Computed values

Calculations on V4Rh5Pt4 (I4/m) with r2SCAN meta-GGA yield a sizes of spin moments (with spin-orbit coupling, V) of 0.77 μB, a sizes of spin moments (with spin-orbit coupling, Rh) of 0.18 μB and a net spin moment (with spin-orbit coupling) of 2.46 μB per formula unit.

With r2SCAN meta-GGA, we obtain for CoAu2Sn4 (C2/m) a sizes of spin moments (with spin-orbit coupling, Co) of 0.70 μB and a net spin moment (with spin-orbit coupling) of 0.53 μB per formula unit.

Calculations on Tl3CoBr6 (Cmc21) with r2SCAN+U+rVV10 yield a sizes of spin moments (with spin-orbit coupling, Co) of 2.57 μB and a net spin moment (with spin-orbit coupling) of 2.32 μB per formula unit.

With r2SCAN meta-GGA, we obtain for K4PuF10 (I4/m) a sizes of spin moments (with spin-orbit coupling, Pu) of 2.39 μB and a net spin moment (with spin-orbit coupling) of 0.70 μB per formula unit.

Calculations on Sr2TiPd3Sb4 (P-4m2) with r2SCAN meta-GGA yield a sizes of spin moments (with spin-orbit coupling, Ti) of 0.60 μB.

With r2SCAN+rVV10, we obtain for LiPaI4 (C2/m) a sizes of spin moments (with spin-orbit coupling, Pa) of 1.49 μB and a net spin moment (with spin-orbit coupling) of 1.94 μB per formula unit.

With r2SCAN meta-GGA, we obtain for GdY2Mg3Ru2Pt (Amm2) a sizes of spin moments (with spin-orbit coupling, Gd) of 7.08 μB and a sizes of spin moments (with spin-orbit coupling, Ru) of 0.15 μB.

Calculations on Na2PuO3 (C2/c) with r2SCAN+U yield a sizes of spin moments (with spin-orbit coupling, Pu) of 3.40 μB.

Calculations on CsHgNpS3 (Cmcm) with r2SCAN+rVV10 yield a sizes of spin moments (with spin-orbit coupling, Np) of 3.55 μB and a net spin moment (with spin-orbit coupling) of 3.87 μB per formula unit.

Calculations on Fe3SnV2(PO4)6 (P1) with r2SCAN+U yield a sizes of spin moments (with spin-orbit coupling, Fe) of 3.99 μB.

With r2SCAN+rVV10, we obtain for Tl4La3PuS8 (R-3m) a sizes of spin moments (with spin-orbit coupling, Pu) of 4.55 μB.

Calculations on Li2BaNpF8 (C2) with r2SCAN meta-GGA yield a sizes of spin moments (with spin-orbit coupling, Np) of 2.48 μB and a net spin moment (with spin-orbit coupling) of 2.87 μB per formula unit.

With r2SCAN+rVV10, we obtain for Rb2UTe4 (I4/mmm) a sizes of spin moments (with spin-orbit coupling, U) of 1.16 μB and a sizes of spin moments (with spin-orbit coupling, Te) of 0.18 μB.

With r2SCAN meta-GGA, we obtain for Ca2CmO4 (Pbam) a sizes of spin moments (with spin-orbit coupling, Cm) of 5.30 μB.

Calculations on GdIrGe (Pnma) with r2SCAN meta-GGA yield a sizes of spin moments (with spin-orbit coupling, Gd) of 7.04 μB.

Calculations on Rb3Mn2SnF9 (P-3m1) with r2SCAN+U yield a sizes of spin moments (with spin-orbit coupling, Mn) of 4.24 μB.

With r2SCAN+rVV10, we obtain for RbUOBr4 (C2/m) a sizes of spin moments (with spin-orbit coupling, U) of 0.86 μB.

Calculations on TaMoMn4 (F-43m) with r2SCAN meta-GGA yield a sizes of spin moments (with spin-orbit coupling, Mn) of 2.90 μB.

Calculations on Rb2OsCl6 (I4/mmm) with r2SCAN+rVV10 yield a sizes of spin moments (with spin-orbit coupling, Os) of 1.06 μB.

Calculations on NpCm2N4 (Pbam) with r2SCAN meta-GGA yield a sizes of spin moments (with spin-orbit coupling, Np) of 1.12 μB, a sizes of spin moments (with spin-orbit coupling, Cm) of 6.17 μB and a net spin moment (with spin-orbit coupling) of 14.59 μB per formula unit.

With r2SCAN+rVV10, we obtain for KCdPaCl6 (P-31c) a sizes of spin moments (with spin-orbit coupling, Cd) of 0.34 μB, a sizes of spin moments (with spin-orbit coupling, Pa) of 0.98 μB and a net spin moment (with spin-orbit coupling) of 1.93 μB per formula unit.

With r2SCAN meta-GGA, we obtain for Ti6Pd5Pt (Cmmm) a sizes of spin moments (with spin-orbit coupling, Ti) of 0.63 μB.

With r2SCAN meta-GGA, we obtain for UZrPN2 (P3m1) a sizes of spin moments (with spin-orbit coupling, U) of 0.75 μB.

With r2SCAN+rVV10, we obtain for CsCeHgS3 (Cmcm) a sizes of spin moments (with spin-orbit coupling, Ce) of 0.99 μB.

Calculations on NaBaNpCl6 (P-31c) with r2SCAN+rVV10 yield a sizes of spin moments (with spin-orbit coupling, Np) of 3.56 μB.

With r2SCAN+U+rVV10, we obtain for NaTl2CrBr6 (P2_1/c) a sizes of spin moments (with spin-orbit coupling, Cr) of 2.90 μB and a net spin moment (with spin-orbit coupling) of 3.00 μB per formula unit.

Calculations on Y12Co6Sb (Im-3) with r2SCAN meta-GGA yield a sizes of spin moments (with spin-orbit coupling, Co) of 0.95 μB and a net spin moment (with spin-orbit coupling) of 1.14 μB per formula unit.

With r2SCAN meta-GGA, we obtain for GdSnGe (Cmcm) a sizes of spin moments (with spin-orbit coupling, Gd) of 7.10 μB.

With r2SCAN meta-GGA, we obtain for ScRuRhSb (F-43m) a sizes of spin moments (with spin-orbit coupling, Ru) of 0.61 μB, a sizes of spin moments (with spin-orbit coupling, Rh) of 0.46 μB and a net spin moment (with spin-orbit coupling) of 1.00 μB per formula unit.

Calculations on FrZnAmSe3 (Cmcm) with r2SCAN+rVV10 yield a sizes of spin moments (with spin-orbit coupling, Am) of 5.78 μB and a net spin moment (with spin-orbit coupling) of 5.85 μB per formula unit.

With r2SCAN meta-GGA, we obtain for Li3Pa3HfSe8 (R-3m) a sizes of spin moments (with spin-orbit coupling, Pa) of 1.18 μB and a sizes of spin moments (with spin-orbit coupling, Hf) of 0.19 μB.

Calculations on AgPuO(PO4) (C2/c) with r2SCAN meta-GGA yield a sizes of spin moments (with spin-orbit coupling, Pu) of 3.34 μB and a net spin moment (with spin-orbit coupling) of 3.85 μB per formula unit.